Computed values

CsMg2I5 (space group C2, No. 5) by r²SCAN => density ρ 3.702 g/cm3, avg. NN distance rNN 2.875 angstrom, unit cell dimension a 13.40 angstrom, cell length b 6.223 angstrom, c-axis length 8.946 angstrom, β angle of the conventional unit cell 101.1 degrees
LuHfNO2 (space group Imma, No. 74) by r²SCAN => density ρ 10.48 g/cm3, avg. NN distance rNN 2.113 angstrom, unit cell dimension a 5.603 angstrom, cell length b 8.146 angstrom, c-axis length 5.546 angstrom, ⟨d⟩ from the Hf site to its 6 NNs 2.100 angstrom
SrCaY2O8 (space group Cm, No. 8) by r²SCAN => density ρ 4.248 g/cm3, avg. NN distance rNN 1.943 angstrom, unit cell dimension a 14.22 angstrom, cell length b 3.787 angstrom, c-axis length 6.810 angstrom, β angle of the conventional unit cell 112.5 degrees
Ba2Cu6In (space group P-3m1, No. 164) by r²SCAN => density ρ 6.965 g/cm3, avg. NN distance rNN 2.723 angstrom, unit cell dimension a 5.990 angstrom, c-axis length 5.914 angstrom, ⟨d⟩ from the Cu site to its 5 NNs 2.628 angstrom
YFeCo (space group Imma, No. 74) by r²SCAN => density ρ 7.008 g/cm3, avg. NN distance rNN 2.674 angstrom, unit cell dimension a 5.229 angstrom, cell length b 5.259 angstrom, c-axis length 7.019 angstrom, ⟨d⟩ from the Y site to its 16 NNs 3.054 angstrom
Y5FeAg4 (space group P4/mmm, No. 123) by GGA-PBEsol => density ρ 7.018 g/cm3, avg. NN distance rNN 3.042 angstrom, unit cell dimension a 3.483 angstrom, c-axis length 18.18 angstrom, average distance from the Y site to the atoms in its nearest-neighbour shell 3.249 angstrom
alpha-YSF (space group P4/nmm, No. 129) by GGA-PBEsol => density ρ 4.923 g/cm3, avg. NN distance rNN 2.541 angstrom, unit cell dimension a 3.734 angstrom, c-axis length 6.772 angstrom, ⟨d⟩ from the Y site to its 4 NNs 2.420 angstrom [experimental value: density 4.79 g/cm³ (tetragonal PbFCl type, X-ray density), a = 3.77, c = 6.8 Å (α (PbFCl type), X-ray powder diffraction)]
NaLuO2 (space group I41/amd, No. 141) by GGA-PBEsol => density ρ 7.524 g/cm3, avg. NN distance rNN 2.235 angstrom, unit cell dimension a 4.517 angstrom, c-axis length 9.950 angstrom, ⟨d⟩ from the Lu site to its 6 NNs 2.257 angstrom
Pt4CoAl5 (space group P4/mmm, No. 123) by r²SCAN => density ρ 11.67 g/cm3, avg. NN distance rNN 2.603 angstrom, unit cell dimension a 3.032 angstrom, c-axis length 15.08 angstrom, average distance from the Pt site to the atoms in its nearest-neighbour shell 2.747 angstrom
Pb2MgZnTe4 (space group Pm, No. 6) by HSE => density ρ 5.510 g/cm3, avg. NN distance rNN 2.794 angstrom, unit cell dimension a 7.067 angstrom, cell length b 4.497 angstrom, c-axis length 9.621 angstrom, β angle of the conventional unit cell 90.17 degrees
Fe2MoTe6 (space group C2/m) by r2SCAN+rVV10 => density ρ 7.583 g/cm3, avg. NN distance rNN 2.531 angstrom, unit cell dimension a 14.56 angstrom, cell length b 3.652 angstrom, c-axis length 8.563 angstrom, β angle of the conventional unit cell 110.6 degrees
Sr2Ru2CP2 (space group C2/m, No. 12) by r²SCAN => density ρ 5.633 g/cm3, avg. NN distance rNN 2.275 angstrom, unit cell dimension a 11.24 angstrom, cell length b 3.988 angstrom, c-axis length 7.148 angstrom, β angle of the conventional unit cell 123.8 degrees
Hf4Ta4MnFe7 (space group P-43m, No. 215) by GGA-PBEsol => density ρ 13.66 g/cm3, avg. NN distance rNN 2.645 angstrom, unit cell dimension a 6.118 angstrom, ⟨d⟩ from the Fe site to its 8 NNs 2.649 angstrom
Pd7Cd (space group Fm-3m, No. 225), +2.4% equibiaxial strain in (110) by r²SCAN => density ρ 11.29 g/cm3, avg. NN distance rNN 2.731 angstrom, shortest center-to-vertex distance in the Cd coordination polyhedron 2.731 angstrom, longest Cd–X distance (X = first-shell neighbor) 2.857 angstrom, relative change in the (110) interplanar spacing -2.115 %
LaIrBiO6 (space group P-31c, No. 163) by r²SCAN => density ρ 7.944 g/cm3, avg. NN distance rNN 2.053 angstrom, unit cell dimension a 5.530 angstrom, c-axis length 10.04 angstrom, ⟨d⟩ from the Bi site to its 6 NNs 2.202 angstrom
AuSnSb (space group P4222, No. 93) by r²SCAN => density ρ 9.322 g/cm3, avg. NN distance rNN 2.926 angstrom, unit cell dimension a 6.790 angstrom, c-axis length 6.759 angstrom
KMn2F7 (space group Cmmm, No. 65) by r²SCAN (remark: doubtful) => density ρ 3.416 g/cm3, avg. NN distance rNN 1.965 angstrom, cell length b 11.82 angstrom, c-axis length 3.796 angstrom, ⟨d⟩ from the Mn site to its 7 NNs 2.064 angstrom
ZrGeSi2O8 (space group Pm, No. 6) by r²SCAN => density ρ 5.125 g/cm3, avg. NN distance rNN 1.835 angstrom, unit cell dimension a 4.385 angstrom, cell length b 2.871 angstrom, c-axis length 8.957 angstrom, β angle of the conventional unit cell 90.03 degrees
La2CoO4 (space group Cmce, No. 64), AFM, alternating (001) planes by GGA-PBEsol => density ρ 7.378 g/cm3, avg. NN distance rNN 2.136 angstrom
NiPtCu3 (space group Imm2) by r²SCAN => density ρ 12.19 g/cm3, avg. NN distance rNN 2.496 angstrom, unit cell dimension a 2.626 angstrom, cell length b 3.574 angstrom, c-axis length 12.90 angstrom, ⟨d⟩ from the Pt site to its 12 NNs 2.609 angstrom
Co4Pd4Ni (space group I4/mmm, No. 139) by GGA-PBEsol => density ρ 10.65 g/cm3, avg. NN distance rNN 2.496 angstrom, unit cell dimension a 7.889 angstrom, c-axis length 3.608 angstrom, ⟨d⟩ from the Co site to its 12 NNs 2.575 angstrom
Ba2LuBiO6 (space group Fm-3m) by HSE => density ρ 8.075 g/cm3, avg. NN distance rNN 2.277 angstrom, unit cell dimension a 8.530 angstrom, min. NN distance for Bi 2.079 angstrom
PdGe (space group F-43m, No. 216) by r²SCAN => density ρ 6.864 g/cm3, avg. NN distance rNN 2.414 angstrom, unit cell dimension a 5.575 angstrom, min. NN distance for Pd 2.414 angstrom
Sn3SeTe2 (space group P-3m1, No. 164) by r²SCAN => density ρ 6.257 g/cm3, avg. NN distance rNN 3.105 angstrom, unit cell dimension a 4.428 angstrom, c-axis length 10.79 angstrom, ⟨d⟩ from the Sn site to its 6 NNs 3.127 angstrom